clean TiN(100) vs. amorphous Si₃N₄ (4.3 NH₂/nm², 4.3 NH/nm²), initial uptake of tricarbonyl(2,3-dimethylbutadiene)ruthenium after the inhibitor pyridine (100 Pa; a layer with a one-molecule gap in each cell wherever it stays), p_precursor = 10 Pa | transition-state theory on rev-vdW-DF2//r²SCAN+rVV10 (no better than guessing on published processes) (remark: this method missed its lab check on sticking probabilities; first steps on ideal surfaces, not a film's selectivity; one patch of a glass that a learned potential made; the limits are for a further step that takes 1 s or no time; the slab has a lower form; this approach missed its lab check on selectivity; uptake on TiN(100) may be too low) | lower limit of log10(uptake rate on TiN(100) / uptake rate on Si₃N₄) at 150 °C -7.2 | lower limit of log10(uptake rate on TiN(100) / uptake rate on Si₃N₄) at 250 °C -8.9 | lower limit of log10(uptake rate on TiN(100) / uptake rate on Si₃N₄) at 350 °C -10.0 | upper limit of the base-10 logarithm of the uptake rate on TiN(100) relative to Si₃N₄ at 150 °C -3.9 | upper limit of the base-10 logarithm of the uptake rate on TiN(100) relative to Si₃N₄ at 250 °C -3.6 | upper limit of the base-10 logarithm of the uptake rate on TiN(100) relative to Si₃N₄ at 350 °C -3.4